## aqueous species Zr(NH3)(OH)2(H2O)5²⁺, spin singlet, dodecahedral coordination
ωB97M-V/SMD//B3LYP-D4 with no outer waters results
Wiberg bond order of the Zr–NH3 bond: 0.40
smallest Zr–O(hydroxide) Wiberg bond index (WBI): 0.85
max Wiberg BO for Zr–hydroxo bonds: 0.87
lowest Zr–O(H2O) WBI: 0.27
Zr–H₂O Wiberg bond order (highest value): 0.33